DFT results

| Crystal | Symmetry | System | Functional | Remark | ²⁷Al isotropic hyperfine coupling constant [MHz] | b(²⁷Al) = (A∥ − A_iso)/2 [MHz] |
|---|---|---|---|---|---|---|
| alpha-Al2O3 | R-3c | Hf_Al–Hf_Al pair, charge 0, spin 1, about Ci symmetry, nucleus: Al with 6 O at 1.84 to 2.01 Å, 3.57 Å from the atom with the most spin, mean of 2 alike | PBEsol on HSE06 geometries | the ground state is unsure; the isotropic part lacks core polarization | 8.51 | 0.49 |
| wurtzite AlN | P63mc | Mg on Al's site next to Mg on Al's site, charge +1, spin 3/2, about C1 symmetry, nucleus: Al with 4 N at 1.86 to 1.91 Å, 3.74 Å from the atom with the most spin | HSE06 hybrid DFT | the isotropic part lacks core polarization | -10.6 | 0.63 |